Computed values

1. amorphous SiO2 with 4.1 OH per nm², reaction O-H* + Ru(EtCp)2 → O-Ru(EtCp)* + EtCpH (Ru(EtCp)2 = bis(ethylcyclopentadienyl)ruthenium) at a full inhibitor layer of (dimethylamino)dimethyl(octyl)silane (bound by SiMe2(nOct)(NMe2) + H* → SiC10H23* + C2H7N; 2.8 per nm²), less one molecule per cell,, 1.45 nm² cell: r2SCAN+rVV10 (remark: not checked against measurements; an unconfirmed saddle; one patch of a glass that a learned potential made; the reference layer relaxed to a lower form; the slab has a lower form) transition-state energy (relative to the separated reactants) 1.21 eV, activation barrier (from the adsorbed state) 2.05 eV
2. OH-terminated amorphous HfO2 (6.7 OH nm⁻²), reaction Hf(NMe2)4 → HfC8H24N4(H)* (in which the surface's O-H bond parts, with what it took from the surface in brackets; Hf(NMe2)4 = tetrakis(dimethylamido)hafnium) at a full inhibitor layer of (dimethylamino)dimethyl(3,3,3-trifluoropropyl)silane (bound by SiMe2(C2H4CF3)(NMe2) + H* → SiC5H10F3* + C2H7N; 1.7 per nm²), less one molecule per cell,, simulation cell cross-section 1.19 nm²: rev-vdW-DF2//r2SCAN+rVV10 (remark: not checked against measurements; a product has no bond to the surface, and might desorb; one patch of a glass that a learned potential made) reaction energy (from the separated reactants to the adsorbed products) -1.07 eV
3. clean Ru(0001), reaction Ru(EtCp)2 → C14H17Ru* + H* (by C-H scission; Ru(EtCp)2 = bis(ethylcyclopentadienyl)ruthenium) at a full inhibitor layer of acetone (bound by acetone → C3H5O* + ½ H2; 4.4 per nm²), cell footprint 1.57 nm², gas pressure set to 10 Pa: transition-state theory on rev-vdW-DF2//r2SCAN+rVV10 (remark: not checked against measurements; a spectator ligand has slipped on or left its metal; an unconfirmed saddle; assumes that the H is carried off; the inhibitors move aside, over an unknown barrier; with estimated vibrations) log10 of the net rate per site in s⁻¹, ignoring competing reactions (150 °C) -26.5, log10 of the net rate per site in s⁻¹, ignoring competing reactions (250 °C) -21.8, log10 of the net rate per site in s⁻¹, ignoring competing reactions (350 °C) -18.5
4. clean Cu(111), reaction C3H7O* + H2 → iPrOH + H* at a full inhibitor layer of isopropanol (bound by iPrOH → C3H7O* + ½ H2; 3.4 per nm²), cell footprint 1.48 nm², gas pressure set to 10 Pa: transition-state theory on r2SCAN+rVV10 (remark: this method missed its lab check on layers' densities and losses) Arrhenius activation energy of the reaction from the adsorbed state (250 °C) 0.48 eV, log10 of the prefactor of the reaction from the adsorbed state in s⁻¹ (250 °C) 11.1, log10 of the rate constant of the reaction from the adsorbed state in s⁻¹ (250 °C) 6.5, log10 of the reverse rate constant in s⁻¹ (250 °C) 5.8, Arrhenius activation energy of desorption of the gaseous product (250 °C) 0.54 eV, log10 of the prefactor of desorption of the gaseous product in s⁻¹ (250 °C) 16.1
5. clean W(110), reaction Ta(NMe2)5 → Ta(NMe2)4* + NMe2* (Ta(NMe2)5 = pentakis(dimethylamido)tantalum) at a full inhibitor layer of butanethiol (bound by BuSH → C4H9S* + ½ H2; 6.1 per nm²), less one molecule per cell,, simulation cell cross-section 1.48 nm²: r2SCAN+rVV10 (remark: not checked against measurements; from a constrained structure, not a true saddle; the inhibitors move aside, over an unknown barrier; the reference layer relaxed to a lower form) transition-state energy (relative to the separated reactants) 6.94 eV, activation barrier (from the adsorbed state) 7.61 eV, shift of the transition-state energy by the inhibitor (inhibited less uninhibited surface, each at its best site) 9.49 eV
6. TiN(111), with a full layer of O in the places of the next N, and H on one O in three, carrying the product of O-H* + CoCp2 → O-Co(C5H5)* + CpH, reaction Co(C5H5)* + H2 → CoH(C5H5)* + H* (with that H on an atom that held the fragment), simulation cell cross-section 0.93 nm²: rev-vdW-DF2//r2SCAN+rVV10 (remark: not checked against measurements; the precursor's own reaction is doubtful; the reference surface isn't in its lowest form) activation barrier (from the adsorbed state) 0.58 eV, transition-state energy (relative to the separated reactants) 0.46 eV, reaction energy (from the separated reactants to the adsorbed products) 0.16 eV